[r2SCAN meta-GGA] Zn6Te5Se (space group P31m): density = 5.568 g/cm³, mean distance to the nearest neighbour = 2.569 Å, lattice constant a = 7.378 Å, lattice constant c = 7.017 Å, mean distance from the Se site to its 4 nearest neighbours = 2.482 Å
[DFT (PBE)] PdNi (space group Pmmn), spins alternating (010) planes: density = 10.34 g/cm³, mean distance to the nearest neighbour = 2.559 Å
[DFT (PBE)] Co3Cu3Sn2 (space group R-3m): density = 9.095 g/cm³, mean distance to the nearest neighbour = 2.564 Å, lattice constant a = 4.243 Å, lattice constant c = 21.25 Å, mean distance from the Co site to its 14 nearest neighbours = 2.774 Å
[DFT (PBEsol)] ordered CdS0.75Se0.25 (space group P3m1): density = 5.059 g/cm³, mean distance to the nearest neighbour = 2.539 Å, lattice constant a = 4.171 Å, lattice constant c = 13.62 Å, mean distance from the Cd site to its 4 nearest neighbours = 2.554 Å
[r2SCAN meta-GGA] SnS2 (space group Fd-3m), +1% uniaxial strain along [110]: density = 4.250 g/cm³, mean distance to the nearest neighbour = 2.574 Å, shortest distance from S to its first shell of neighbours = 2.574 Å, longest distance from S to its first shell of neighbours = 2.587 Å, mean transverse strain = -0.219 % [expt.: unstrained SnS2 (hexagonal, P-3m1): density = 4.5 g/cm³]
[r2SCAN meta-GGA] Cs2CuPBr6 (space group P4/mmm): density = 4.646 g/cm³, mean distance to the nearest neighbour = 2.813 Å, lattice constant a = 5.203 Å, lattice constant c = 11.09 Å, mean distance from the Cu site to its 4 nearest neighbours = 2.602 Å
[DFT (PBEsol)] Pd3Zn3As2 (space group Pmm2): density = 9.216 g/cm³, mean distance to the nearest neighbour = 2.613 Å, lattice constant a = 4.556 Å, lattice constant b = 5.766 Å, lattice constant c = 4.563 Å, mean distance from the Pd site to its 12 nearest neighbours = 2.769 Å
[DFT (PBEsol)] ScGaO3 (space group Pm-3m): density = 5.154 g/cm³, mean distance to the nearest neighbour = 2.026 Å, lattice constant a = 3.742 Å, mean distance from the Sc site to its 12 nearest neighbours = 2.646 Å